Simulation summary

Crystal & Symmetry & System & Functional & Remark & Result \\
\hline
HfNb$_2$Ga$_4$ & Immm & - & r2SCAN & - & average volume per atom 16.8 A^3/atom \\
ZnHgSe$_2$ & P-4m2 & - & PBEsol+D3(BJ) & - & second-order elastic constant C$_{33}$ 89.33 GPa; second-order elastic constant C$_{44}$ 23.46 GPa; VRH Poisson's ratio 0.400; aggregate compressional wave velocity V$_P$ 3.659 km/s; transverse wave speed c$_T$ in a polycrystalline solid 1.492 km/s; Debye temperature (elastic) 172.9 K \\
IrRh6Cd & P4/mmm & - & r2SCAN & - & calculated density 13.30 g cm⁻³; ⟨d$_{NN}$⟩ 2.681 Å; unit cell dimension a 3.848 Å; unit-cell edge length c 7.771 Å; average Cd-site bond length (12 nearest neighbors) 2.776 Å \\
Bi$_3$O$_4$Br & P4/mmm & - & PBEsol & doubtful & hole conductivity effective mass (directional harmonic mean) 2.943 mₑ \\
monoclinic Li2US3 & No. 12 & - & HSE12 & - & maximum site-projected spin moment 1.877 μB \\
TiB$_{12}$ & Fm-3m & - & PET-OMat-S (machine-learned potential) & - & formation energy from the elements -0.08 eV per atom \\
MnB$_2$GeO$_6$ & R-3 & ferromagnetic (10-10) sheets with alternating magnetization & r2SCAN & - & maximum site-projected spin moment 4.468 μB; total energy relative to the ferromagnetically initialized calculation -1.93 meV per Mn atom \\
Mo$_4$Pt$_5$Pd & P4/mmm & - & LDA & - & mean density of states in a window of roughly ±0.2 eV centred on E$_F$ 0.886 states/eV per atom \\